strontium hafnate (Imma, orthorhombic), -1.5% (001) biaxial strain
functional: PBE
first-shell O bond distance (max.): 2.093 Å
strain component in the direction normal to (001): 0.953 %

MgSn3Zn2O6 (Pm), -0.5% biaxial strain in the (001) plane
functional: PBE+D3(BJ)
first-shell O bond distance (max.): 2.301 Å
strain component in the direction normal to (001): 0.413 %

beta-zirconium molybdate, -1.5% (010) biaxial strain
functional: PBE
first-shell O bond distance (max.): 2.414 Å
strain component in the direction normal to (010): 2.329 %

sodium ferrite (C2/m, monoclinic), -0.75% (001) biaxial strain
functional: PBE
first-shell O bond distance (max.): 2.102 Å
strain component in the direction normal to (001): 0.386 %

Ba2 Cd1 Ge1 O5 (Pmm2, orthorhombic), 6 GPa
functional: r²SCAN
first-shell O bond distance (max.): 2.142 Å
volume strain ε_V: -6.293 %

O4 Si1 Te1 (Cmmm, orthorhombic), 10 GPa
functional: PBE
first-shell O bond distance (max.): 1.857 Å
volume strain ε_V: -4.689 %

sodium metasilicate (Cmc21, orthorhombic), +1% (010) biaxial strain
functional: PBEsol
first-shell O bond distance (max.): 1.695 Å
strain component in the direction normal to (010): -0.817 %

Al2 Ga2 Ge1 O8 (Cm, monoclinic), [001] axis strained uniaxially by +1%
functional: PBEsol
first-shell O bond distance (max.): 2.074 Å
mean transverse strain ε_trans: -0.349 %